| Formula | Case | Functional | Remark | Principal ²⁷Al hyperfine value (smallest in size) [MHz] | Principal ²⁷Al hyperfine value (middle in size) [MHz] | Principal ²⁷Al hyperfine value (largest in size) [MHz] |
|---|---|---|---|---|---|---|
| AlN | Os_{Al} center, charge 0, spin 1/2, about Cs symmetry, nucleus: Al with 4 N at 1.88 to 1.90 Å, 3.15 Å from the atom with the most spin, mean of 2 alike | DFT-HSE06 | the isotropic part lacks core polarization | 17.1 | 17.5 | 20.5 |